Computed values

Calculations on Cs2Rb2HgSb2 (R-3m) (+2% (0001) biaxial strain, out-of-plane dimension fixed) with PBEsol yield a mean electron mass of 0.26 m_e.
Calculations on CoSb2-type iridium pernitride (-0.5% uniaxial deformation along [010]) with HSE06 yield a mean electron mass of 1.43 m_e.
With TM, we obtain for CdI2-type nickel dioxide a mean electron mass of 0.86 m_e.
With PBEsol, we obtain for YAgSe2 (C2/m) (-3% (100) biaxial strain) a mean electron mass of 0.81 m_e.
Calculations on ordered Sn0.125Ge0.125Si0.75 (I-4) (-1.2% (100) biaxial strain) with HSE06 yield a mean electron mass of 0.26 m_e.
With HSE06+D3(BJ), we obtain for C2H6Hg2O6S2 (C2/c) (pressurized to 6 GPa) a mean electron mass of 0.70 m_e.
With r2SCAN+rVV10, we obtain for TiSnZrS6 (P-31c) a mean electron mass of 0.75 m_e.
With r2SCAN+D3(BJ), we obtain for C10H8I2N2Pt (C2/c) (at 6 GPa) (remark: doubtful) a mean electron mass of 2.48 m_e.
Calculations on Pb3Ti2SnO9 (Cm) (-4.5% uniaxial strain along [001]) with PBEsol yield a mean electron mass of 1.33 m_e.
With PBEsol, we obtain for chalcopyrite zinc silicon phosphide (I-42d) (-2.4% (110) biaxial strain) a mean electron mass of 0.34 m_e. In experiments on unstrained ZnSiP2 (I-42d), the electron mass is 0.11 m_e.
With r2SCAN, we obtain for Ca2BiI (Imma) a mean electron mass of 0.36 m_e.
With HSE06, we obtain for Na3Ba3As2Bi (P-62m) a mean electron mass of 0.13 m_e.